HSE06-D3(BJ)//r²SCAN+rVV10 gives the etch step (*O)3SiF + HF(g) → (*O)2SiF2 + *OH (HF breaking the Si-O back bond, with a neighbouring group of the surface as the proton's relay) on SiO<sub>2</sub> (amorphous, free surface OH: 1.4 nm⁻²) (site: Si, initial bonds: F 1.58 Å, O 1.62 Å, O 1.64 Å, O 1.66 Å, bond broken: 1.62 Å, cell area: 1.45 nm²) (remark: r2SCAN+rVV10 missed its lab check on barriers; one patch of a glass that a learned potential made; one site of one small amorphous model; the surface is metastable, as it has a lower form) an activation barrier (from the adsorbed state) of 1.66 eV, a transition-state energy (relative to the separated reactants) of 1.27 eV and a reverse barrier of 2.41 eV.